We ran DD-r²SCAN on substitutional tin on the gallium site complexed with an oxygen vacancy defect (SnGa–VO) in β-Ga2O3 (space group C2/m) (on an Ga site with 6 O neighbours (mean 2.00 Å) and an O site with 4 Ga neighbours (mean 2.01 Å), total moment 1 μB at q = +2 and 0 μB at q = +1, metastable geometry at q = +2 and +1) (remark: one charge is never the lowest (negative U); the pair isn't bound at some charges) and found that its trap level Et − Ev (2+/+) is 3.28 eV and its trap depth Ec − Et (2+/+) is 2.26 eV.

When substitutional lithium on the gallium site complexed with substitutional phosphorus on the nitrogen site (LiGa–PN) in GaN (charge state -2, C_3v symmetry) is calculated with HSE06 at r²SCAN's lattice, the average distance between the defect Li atom and 3 neighboring N atoms is 1.994 Å.

When a random distribution of Zn on the Ir sublattice of cubic Ir (space group Fm-3m) (defect-to-lattice-site ratio 5.8:100) is calculated with GGA-PBEsol, the smallest nearest-neighbour separation between zinc atoms is 2.68 Å, the shortest Zn–Ir distance is 2.69 Å and the smallest nearest-neighbour separation between iridium atoms is 2.66 Å.

When substitutional phosphorus on the sulfur site (PS) in zincblende ZnS (total spin moment of 1 μB in the 0 charge state and 0 μB in the -1 charge state) is calculated with HSE (remark: such values missed their lab check), the full width at half maximum of the emission band at 0 K for electron capture at charge 0 is 0.29 eV and the emission linewidth at 0 K for hole capture by the -1 charge state is 0.21 eV.

When the reaction H2O(g) → OH* + H* (dissociative adsorption; OH goes to the Ga atom and H to the As atom) at a threefold atom at the trench's edge and the dimer atom that it bears (bare Ga and bare As) on clean GaAs(001) beta2(2x4) (in-plane supercell area 2.55 nm²) is calculated with transition-state theory on HSE06-D3(BJ)//r²SCAN+rVV10 (remark: r2SCAN+rVV10 missed its lab check on barriers), the log10 r (r in s⁻¹ per free site), from the gas phase at 1 Torr and 400 °C is -0.8, the log10 r (r in s⁻¹ per free site), from the gas phase at 1 Torr and 550 °C is -0.2, the log10 r (r in s⁻¹ per free site), from the gas phase at 1 Torr and 700 °C is 0.3, the log10 of the rate constant in s⁻¹ from the adsorbed state at 400 °C is 3.8, the log10 of the rate constant in s⁻¹ from the adsorbed state at 550 °C is 5.5 and the log10 of the rate constant in s⁻¹ from the adsorbed state at 700 °C is 6.6.

When a Ga atom (bonded to 4 O; 3.68 Å from the defect) at interstitial H (charge +1; as a hydroxyl; nearest metals Ga at 2.3 Å, Ga at 2.6 Å, Ga at 2.7 Å, Ga at 3.1 Å and Ga at 3.3 Å) in amorphous Ga-Zn-O with Ga:Zn = 2:1 is calculated with HSE06 on r²SCAN geometries (remark: such values missed their lab check; a learned potential made the glass; includes a lasting rearrangement of the glass), the C_Q(⁷¹Ga) is -12.1 MHz.

We ran r²SCAN+rVV10 on the band of the symmetric Si-Cl stretch of Cl bonded to Si (mixed with the Si-Si stretch of SiH bonded to two Cl and Si; one mode per cell) at the reacting site after the step SiH2Cl2(g) → SiHCl2* + H* (at an adatom and the nearest rest atom (bare Si and bare Si)) on adsorbate-free Si(111)-2×2 surface with adatoms (1.5 nm² per periodic cell) (remark: not checked against measurements; the product may have lower forms) and found that its integrated IR absorption intensity per cell, polarised along the surface normal is 13 km/mol.

When an O atom (neighbours In at 2.07 Å (which has 5 O), In at 2.12 Å (5 O), In at 2.16 Å (5 O)) in low-density amorphous structure of InGaZnO4 at 4.75 grams per cubic centimetre (defect-free quenched configuration #8, spectral broadening 1 eV, measured ZnO peak used as the energy calibration standard) is calculated with r²SCAN with half a core hole (remark: such values missed their lab check; a learned potential made the glass), the O K-edge onset energy (σ = 0.25 Mb) is 531.26 eV, the E_centroid (O K-edge XAS, 528–548 eV) is 538.36 eV, the oxygen K-edge absorption peak energy (1st of 3 peaks) is 533.0 eV, the hν at the 2nd of 3 O K-edge absorption maxima is 534.9 eV and the E_peak (O K-edge absorption, peak 3 of 3) is 538.7 eV.